With PBE0-D3(BJ)//ωB97X-D3(BJ), we obtain for gaseous CH2Cl (name: chloromethyl radical) an adiabatic IP of 8.86 eV.
Calculations on wurtzite AlN with 16.7% La on the cation sublattice ((0001) film, -3% biaxial strain, one Al40La8N48 SQS) with r2SCAN (remark: the same calculation in r2SCAN+rVV10 missed its lab check) yield a thickness coupling coefficient kt² of 1.2 %.
With r2SCAN, we obtain for germanium-doped 4H-SiC (P6_3mc) containing 1.0×10²¹ cm⁻³ of substitutional Ge_C (2.08% of that sublattice) (periodically repeated neutral dopants, k site coordinated by 4 Si, r2SCAN lattice constants of the pristine host, site symmetry 3m, no SOC) (remark: not checked against measurements; another form is close in energy, and other methods may prefer it) a change in energy on doping of the lowest level arising from the conduction band edge splitting of -0.075 eV, a spectral weight (split conduction band edge, lowest level) of 17 %, a conduction band edge shift ΔEc on doping (second-lowest split level) of -0.021 eV, a fraction of conduction-band-edge spectral weight in the second lowest of the split levels of 54 %, a doping-induced shift of the third-lowest sublevel of the split conduction band edge of 0.083 eV and a spectral weight of the third-lowest level into which the conduction band edge splits of 15 %.
With PBEsol, we obtain for the band of the torsion of OH bonded to Si (one mode per cell) at the reacting site after the step O-H* + Mo(NtBu)2(NMe2)2 → O-Mo(NtBu)2(NMe2)* + HNMe2 on hydroxylated (101) face of α-cristobalite SiO2 with 4.9 OH nm⁻² present as single silanols (A_cell = 1.6 nm²) (remark: not checked against measurements; the product may have lower forms) an infrared intensity I⊥ (per cell, field perpendicular to the surface plane) of 17 km/mol.